First-principles data

[r2SCAN] In2O3 (amorphous), O atom (bonded to 4 In; 3.54 Å from the defect) at an O vacancy with one H 2.8 Å away (charge -1; as H on metal; the missing O was bonded to 4 In; the metals nearest to the vacant site are In at 1.8 Å, In at 2.1 Å, In at 2.1 Å, In at 2.6 Å and In at 3.7 Å) (remark: such values missed their lab check; a learned potential made the glass; it may ionize in a larger cell; metals trap two of the electrons, and in HSE06 such forms are almost never as stable as charge +1): oxygen-17 quadrupolar coupling C_Q = 2.31 MHz, quadrupole asymmetry parameter η = 0.60
[r2SCAN] Fd-3m Si with [O_Si] = 1.5×10²¹ cm⁻³ (3.12% of lattice sites), ordered neutral dopants, lattice constants fixed at pristine r2SCAN values, dopant site symmetry mm2, SOC neglected (remark: not checked against measurements; the host is distorted throughout the cell; one dopant per cell can't show mixed charge states): host-band free-carrier count per dopant = 0.00